{"formula": "tetragonal ErZnAsO", "sg": "P4/nmm, No. 129", "xc": "DFT-r2SCAN", "density [g/cm³]": 7.99, "energy above competing phases [meV/atom]": -15}
{"formula": "cubic CaMgSn", "sg": "F-43m, No. 216", "xc": "DFT-r2SCAN", "density [g/cm³]": 3.35, "cohesive energy [eV/atom]": 2.91}
{"formula": "monoclinic Cd(OH)Cl·2H2O", "sg": "Cm, No. 8", "xc": "r2SCAN+rVV10", "density [g/cm³]": 3.14, "energy above competing phases [meV/atom]": 36, "cohesive energy [eV/atom]": 3.42}
{"formula": "orthorhombic CaZrTiO5", "sg": "Pmn21, No. 31", "xc": "DFT-r2SCAN", "density [g/cm³]": 4.09, "energy above competing phases [meV/atom]": 137, "cohesive energy [eV/atom]": 6.75}
{"formula": "rhombohedral Sc2Ni2GeTe", "sg": "R-3m, No. 166", "xc": "DFT-r2SCAN", "density [g/cm³]": 6.32, "cohesive energy [eV/atom]": 4.77, "states at Fermi level [per eV per atom]": 0.526}
{"formula": "tetragonal KPbI3F2", "sg": "I4mm, No. 107", "xc": "DFT-r2SCAN", "density [g/cm³]": 4.80, "energy above competing phases [meV/atom]": 17, "cohesive energy [eV/atom]": 2.89}
{"formula": "hexagonal Lu3RhPt2Sn3", "sg": "P-62m, No. 189", "xc": "DFT-r2SCAN", "density [g/cm³]": 12.41, "cohesive energy [eV/atom]": 5.50, "states at Fermi level [per eV per atom]": 0.325}
{"formula": "Eu2I3Br", "sg": "Pmc21", "xc": "r2SCAN+rVV10", "density [g/cm³]": 6.13, "energy above competing phases [meV/atom]": 18, "cohesive energy [eV/atom]": 3.74}
{"formula": "cubic Pa3Pt3Bi4", "sg": "I-43d, No. 220", "xc": "DFT-r2SCAN", "density [g/cm³]": 14.10, "energy above competing phases [meV/atom]": -23, "cohesive energy [eV/atom]": 5.22}
{"formula": "tetragonal BaCd2Ge2", "sg": "I4/mmm, No. 139", "xc": "DFT-r2SCAN", "density [g/cm³]": 6.71, "energy above competing phases [meV/atom]": -24, "cohesive energy [eV/atom]": 2.81, "states at Fermi level [per eV per atom]": 0.17}
{"formula": "KNiAs", "sg": "P4/nmm", "xc": "r2SCAN+rVV10", "density [g/cm³]": 4.48, "cohesive energy [eV/atom]": 3.34, "states at Fermi level [per eV per atom]": 0.755}
{"formula": "KCrF3", "sg": "I4/mcm", "xc": "DFT-PBE", "density [g/cm³]": 3.19, "energy above competing phases [meV/atom]": 116, "cohesive energy [eV/atom]": 4.18}
{"formula": "monoclinic MnHPO4", "sg": "Cm, No. 8", "xc": "r2SCAN+U", "density [g/cm³]": 2.95, "energy above competing phases [meV/atom]": 30}
{"formula": "tetragonal ZrTa2V6", "sg": "I41/amd, No. 141", "xc": "DFT-r2SCAN", "density [g/cm³]": 9.10, "energy above competing phases [meV/atom]": 59, "cohesive energy [eV/atom]": 5.55, "states at Fermi level [per eV per atom]": 1.73}
{"formula": "rhombohedral Tl3AsS3", "sg": "R3m, No. 160", "xc": "r2SCAN+rVV10", "density [g/cm³]": 7.05, "cohesive energy [eV/atom]": 3.16, "experiment": "density = 7.1 g/cm³ (ellisite, synthetic)"}
{"formula": "Ce2O3", "sg": "P-3m1", "xc": "DFT-r2SCAN", "density [g/cm³]": 6.92, "energy above competing phases [meV/atom]": 25, "cohesive energy [eV/atom]": 6.92, "experiment": "density = 6.86 g/cm³ (293 K)"}
{"formula": "orthorhombic PtGeS", "sg": "Pca21, No. 29", "xc": "DFT-r2SCAN", "density [g/cm³]": 9.70, "energy above competing phases [meV/atom]": -215, "cohesive energy [eV/atom]": 4.85}
{"formula": "monoclinic Mn2F7", "sg": "P21, No. 4", "xc": "r2SCAN+U", "density [g/cm³]": 3.82, "energy above competing phases [meV/atom]": 17}
{"formula": "D88 Zr5Si3", "xc": "DFT-r2SCAN", "density [g/cm³]": 5.82, "energy above competing phases [meV/atom]": 22, "cohesive energy [eV/atom]": 6.17, "states at Fermi level [per eV per atom]": 0.37, "experiment": "density = 5.82 g/cm³"}
{"formula": "CsMnF4", "sg": "P3", "xc": "r2SCAN+U", "density [g/cm³]": 3.41, "energy above competing phases [meV/atom]": 36}
{"formula": "hexagonal YPtPb", "sg": "P-62m, No. 189", "xc": "DFT-PBE", "density [g/cm³]": 11.76, "cohesive energy [eV/atom]": 5.06, "states at Fermi level [per eV per atom]": 0.45}
{"formula": "monoclinic Tl2Hg3S4", "sg": "C2, No. 5", "xc": "r2SCAN+rVV10", "density [g/cm³]": 8.07, "energy above competing phases [meV/atom]": 31, "cohesive energy [eV/atom]": 2.42}
{"formula": "rhombohedral TlFe(CO3)2", "sg": "R-3c, No. 167", "xc": "DFT-r2SCAN", "density [g/cm³]": 4.89, "energy above competing phases [meV/atom]": -27, "cohesive energy [eV/atom]": 5.33}
{"formula": "CsTl2Bi3Te6", "sg": "P-3m1", "xc": "r2SCAN+rVV10", "density [g/cm³]": 7.32, "energy above competing phases [meV/atom]": 1, "cohesive energy [eV/atom]": 2.82}
{"formula": "BiNiO(AsO4)", "sg": "P-1", "xc": "r2SCAN+U", "density [g/cm³]": 6.71, "energy above competing phases [meV/atom]": -11}
{"formula": "monoclinic RbAuSe3", "sg": "C2/c, No. 15", "xc": "DFT-r2SCAN", "density [g/cm³]": 5.52, "energy above competing phases [meV/atom]": 26, "cohesive energy [eV/atom]": 2.90}
{"formula": "monoclinic FeCl3", "sg": "C2/m, No. 12", "xc": "DFT-r2SCAN", "density [g/cm³]": 2.66, "energy above competing phases [meV/atom]": 36, "cohesive energy [eV/atom]": 3.20, "experiment": "FeCl3 (R-3): density = 2.898 g/cm³ (298 K), cohesive energy = 3.05 eV per atom (heats of formation)"}
{"formula": "KSbO3", "sg": "I4132", "xc": "DFT-r2SCAN", "density [g/cm³]": 4.65, "energy above competing phases [meV/atom]": 133, "cohesive energy [eV/atom]": 4.04}
{"formula": "orthorhombic Mn2Fe2O5", "sg": "Cmcm, No. 63", "xc": "r2SCAN+rVV10", "density [g/cm³]": 5.56, "energy above competing phases [meV/atom]": 50, "cohesive energy [eV/atom]": 5.26, "states at Fermi level [per eV per atom]": 0.08}
{"formula": "tetragonal K2NiBr4", "sg": "I4/mmm, No. 139", "xc": "r2SCAN+rVV10", "density [g/cm³]": 3.70, "cohesive energy [eV/atom]": 3.21}
{"formula": "tetragonal NaMoSi2O6", "sg": "I4/m, No. 87", "xc": "DFT-r2SCAN", "density [g/cm³]": 3.37, "energy above competing phases [meV/atom]": 39, "cohesive energy [eV/atom]": 5.88}
{"formula": "orthorhombic CsLuZnTe3", "sg": "Cmcm, No. 63", "xc": "DFT-r2SCAN", "density [g/cm³]": 5.82, "energy above competing phases [meV/atom]": -27, "cohesive energy [eV/atom]": 3.48}